Formula, Symmetry, Case, Theory, Remark, Result
a shorted capacitor of wurtzite Al0.67Sc0.33N (0001) between Mo(110) electrodes, -, "8 cation planes thick, ordered alloy with zigzag chains of the rarer cation, bcc Mo strained to fit the film, abrupt single-domain model, with Al in place of the metal of the electrode's first plane at its top interface, at the top electrode", TASK on r2SCAN+rVV10 geometries, the same calculation in r2SCAN+rVV10 missed its lab check; an electrode reconstructed; includes any change in the interface's bonding, switching-induced shift of the electron injection barrier (P away from minus toward the electrode) -0.72 eV
MgO, -, "(B_Mg + Na_Mg) complex, charge -1, Cs symmetry, local vibrational mode: the 3rd highest of 3", DFT-r2SCAN, "its lab check passed, but had no case like this; may lie within the host's longitudinal optical band", vibrational frequency in the harmonic approximation 718 cm^-1; harmonic wavenumber ν̃ after ¹¹B → ¹⁰B isotope substitution of the defect boron atom 736 cm^-1
amorphous oxide with a metal composition of In:Ga:Zn = 1:2:1, -, "Ga atom (neighbours O at 1.79, 1.84 and 1.91 Å; H at 1.61 Å; nearest metal Ga at 2.82 Å; 1.61 Å from the defect) at an O vacancy holding one H (charge +1; as H on metal; the missing O was bonded to 1 In and 2 Ga; nearest metals Ga at 1.9 Å, In at 2.1 Å, Ga at 2.4 Å, Zn at 2.8 Å and In at 3.6 Å)", LAK ΔSCF on r2SCAN geometries, "not checked against measurements; a learned potential made the glass; without the cell's charged background, about 0.2 eV higher per unit of positive charge", ΔBE(Ga 2p) relative to the Ga mean in the defect-free film 0.38 eV
(0001)-oriented α-Al₂O₃ with a hydroxylated surface (15.3 bridging OH sites/nm²), -, "ordered monolayer of the aminosilane C15H36N2Si (O-H* + R-SiMe2(NMe2) → O-SiMe2R* + HNMe2, R = 11-aminoundecyl), grafting density 2.56 molecules/nm², 2 per simulation cell", r2SCAN+rVV10 on rev-vdW-DF2 geometries, this kind of calculation missed its lab check; such changes were mostly too negative, "work function shift ΔΦ on coating (vacuum-level step, excluding band bending) 0.54 eV"
Q³ α-cristobalite SiO₂(101) surface (4.9 SiOH nm⁻²), -, "band of the Si-O stretch of OH bonded to Si (mixed with the motion of the slab's own bonds; 2 modes per cell) at the reacting site after the step O-H* + BCl3 → O-BCl2* + HCl, cell covering 1.6 square nanometres", rev-vdW-DF2, such values missed their lab check in r2SCAN+rVV10; the product may have lower forms, intensity-weighted harmonic frequency ΣI_iω_i/ΣI_i 944 cm^-1
amorphous oxide with a metal composition of In:Ga:Zn = 3:2:1, -, "O atom (of a hydroxyl; neighbours Zn at 2.08 Å (which has 4 O), In at 2.15 Å (6 O), In at 2.32 Å (6 O); H at 0.999 Å; 1.0 Å from the defect) at interstitial H (charge +1; as a hydroxyl; nearest metals In at 2.5 Å, Zn at 2.5 Å, Zn at 2.8 Å, In at 2.9 Å and In at 3.0 Å), broadened by 1 eV, energy scale aligned to the experimental peak of ZnO", LAK with a full core hole on r2SCAN geometries, such values missed their lab check; a learned potential made the glass, "O K-edge absorption onset at a cross section of 0.25 Mb 533.00 eV; E_centroid (O K-edge XAS, 528–548 eV) 539.56 eV; X-ray absorption peak energy Ep (O K edge, 1st of 3 peaks) 534.5 eV; O K-edge absorption peak energy (2nd of 3 peaks) 539.3 eV; O K-edge XANES peak position (peak 3 of 3) 545.3 eV"
H_i point defect near the interface of a-HfO₂ on a-Al₂O₃, -, "1.0 Å from interface 1 in a-Al₂O₃, bonded to 1 O for q = +1 and to 1 Al + 1 Hf for q = -1", DFT-HSE06, "one site in one model; a metastable level; the H stays a proton, with its electrons on the stack's own atoms; this method missed its lab check; includes rebonding", "charge transition level above the a-HfO₂ VBM for 0 → +1, at the fixed geometry of the initial charge state 3.27 eV; lattice relaxation energy following the vertical 0 → +1 transition 1.71 eV; mass-weighted structural difference between the equilibrium geometries in charge states +1 and 0 11.0 amu^½ Å"
"Sr/Nb co-substituted Pca2₁ HfO₂ (Sr on 6.25% of cation sites, Nb on 12.5% of cation sites)", -, "unstressed, one Hf₂₆Nb₄Sr₂O₆₄ SQS, uniform polarization inversion, SA-type oxygen displacement across the cation planes, Pbcm structure on the path", DFT (LDA), not checked against measurements, "ferroelectric switching energy barrier 144.2 meV per formula unit; energy of the switched state referenced to the as-built state, dopants staying on the same sites -0.8 meV per formula unit; half of the polarisation reversal 2P_s along the c-axis 71.3 μC/cm²"
clean β-Ga₂O₃(010), -, "ordered monolayer of the phosphonic acid C12H27O3P (R-PO(OH)2 → RPO3H* + H*, R = dodecyl, H* on a surface anion), grafting density 2.91 molecules/nm², 2 per simulation cell", rev-vdW-DF2, "protons moved, so the layer isn't quite the equation's product; includes a rearrangement of the surface", no. of gauche bonds in tails 0 per cell; average number of bonds to the surface 2.5 per molecule; mean molecule–substrate oxygen–gallium bond distance 1.99 Å
reaction Ru(dmbd)(CO)₃* → Ru(CO)₃* + dmbd* on Ru(0001) precovered with 3.8 CO per nm², -, "1.59 nm² cell, dmbd: 2,3-dimethylbutadiene", rev-vdW-DF2, "this method missed its lab check on clean surfaces' barriers; a ligand is bound by another atom than usual; an adsorbed state may be short-lived; the barrier may be far too high, as the top wasn't joined to the reactant; no saddle, as the path falls straight to the products", peak energy of the proposed reaction pathway with respect to the adsorbed reactant 0.67 eV
amorphous oxide with a metal composition of In:Ga:Zn = 2:3:1, -, "O atom (bonded to 2 Ga and 1 Zn; 2.86 Å from the defect) at an O vacancy holding one H (charge +1; as H on metal; the missing O was bonded to 2 In and 2 Ga; nearest metals Ga at 1.9 Å, In at 2.3 Å, Ga at 2.5 Å, In at 2.8 Å and Ga at 3.6 Å)", LAK on r2SCAN geometries, such values missed their lab check; a learned potential made the glass, ¹⁷O C_Q 5.23 MHz
rutile TiO₂, No. 136, "Ru_Ti defect, spin-polarized, total moment 1 μB at charge state -1 and 0 μB at charge state -2", DD-r2SCAN, "depends on the cell's size; the host also self-traps holes; such barriers missed their lab check, and real ones can be far lower", "classical hole trapping barrier from configuration-coordinate potential energy curves, defect charge -2 before capture 2.23 eV"
the reaction PtCl2(CO)2* → PtCl(CO)2* + Cl* on Si-terminated PtSi(011) (axes b < a < c) precovered with 15.8 Si per nm², -, 1.58 nm² cell, harmonic transition-state theory on rev-vdW-DF2, "this method missed its lab check on clean surfaces' barriers; the surface itself rearranges; an adsorbed state may be short-lived; the barrier may be too high, as the path starts above the reactants' lowest state; the saddle has no imaginary mode on a rigid slab; the search may have missed a lower arrangement of the layer; the saddle is mainly another motion than the bond's breaking; may be too fast, as any rise to the separated fragments isn't counted", log10 of the rate constant of the forward reaction in s⁻¹ at 200 °C 9.5; log10 of the rate constant of the forward reaction in s⁻¹ at 300 °C 10.3; log10 of the rate constant of the forward reaction in s⁻¹ at 400 °C 10.8
baddeleyite (ZrO₂), -, "(N_O + Nb_Zr) complex, charge -1, spin 1/2, on the O site with 4 Zr at a mean 2.21 Å, about C1 symmetry, nucleus: Zr with 6 O at 2.07 to 2.31 Å and 1 N at 2.19 Å, 3.34 Å from the atom with the most spin", DFT-HSE06, hardly checked against measurements for such a metal; the isotropic part lacks core polarization, ⁹¹Zr anisotropic hyperfine coupling constant b (A∥ = a + 2b) -0.96 MHz
amorphous Ga-Zn oxide (Ga:Zn = 1:5), -, "Zn atom (neighbours O at 1.97, 2.00 and 2.04 Å; H at 1.67 Å; nearest metal Zn at 2.83 Å; 1.67 Å from the defect) at an O vacancy holding one H (charge 0; as H on metal; the missing O was bonded to 1 Ga and 2 Zn; nearest metals Ga at 1.8 Å, Zn at 1.9 Å, Zn at 1.9 Å, Zn at 3.2 Å and Zn at 3.3 Å)", DFT-r2SCAN, a learned potential made the glass; it may ionize in a larger cell; this form is never the stable one in HSE06, l = 0 component of the spin population in the atom's PAW augmentation sphere -0.003 electrons; p-orbital spin population in the atom's PAW sphere 0.001 electrons; d-projected spin population within the atomic PAW sphere 0.011 electrons
surface reaction SiH₂I₂* → SiH₂I* + I* over CoSi(100) (Co/Si termination) at a Me-amd coverage of 3.2 per nm², -, "1.56 nm² cell, Me-amd: N,N'-dimethylacetamidinate", harmonic transition-state theory on RPBE//rev-vdW-DF2, the layer has a lower arrangement that the search missed; the saddle has no imaginary mode on a rigid slab; any barrier to entering the layer is left out; the saddle is mainly another motion than the bond's breaking, "log10 of the reactive sticking probability at 300 °C, assuming no blocking by the layer -21.2"